DFT results

CsMgNpS3 [Cmcm] was studied in r2SCAN, where its net magnetization equals 0.67 μB per atom. Within optB86b-vdW, CaAgBr3 [R-3, #148] is found to have a net magnetization of 0.00 μB per atom. Mg2FeSnO6 [R3] was studied in r2SCAN+U (remark: the magnetic order is undecided), where its net magnetization equals 0.40 μB per atom. Within r2SCAN, Ca2Zn15Ge2 [R-3m, #166] is found to have a net magnetization of 0.00 μB per atom. Pb2FeNbO6 [Amm2, #38] was studied in r2SCAN+U, where its net magnetization equals 0.00 μB per atom. Within PBE, TiReOsSi [F-43m, #216] is found to have a net magnetization of 0.00 μB per atom. CsGaH4 [Pnma, #62] was studied in PBEsol, where its net magnetization equals 0.00 μB per atom. Pb(OH)2 [Pmn21] was studied in r2SCAN+rVV10, where its net magnetization equals 0.00 μB per atom.